| formula | symmetry | theory | formation energy [eV/atom] |
|---|---|---|---|
| Hf₂AlN MAX phase | - | r2SCAN meta-GGA | -1.17 |
| Pd8AgZn2 | Immm | r2SCAN meta-GGA | -0.21 |